compound  symmetry  system  functional  substitutional energy [eV]
MgRhSb  F-43m  tin on the magnesium site (Sn_Mg), sublattice concentration 1/8  TM  -0.10